Simulation summary

r2SCAN run on orthorhombic Sr6GaSi2 (space group Immm) (remark: metallic, and in good metals electrons carry most of the heat) finished: B/G = 1.39, longitudinal speed of sound = 3.81 km/s, transverse sound velocity = 2.31 km/s, Debye-averaged speed of sound = 2.55 km/s, T_Debye = 231 K, minimum lattice contribution to the thermal conductivity = 0.43 W m-1 K-1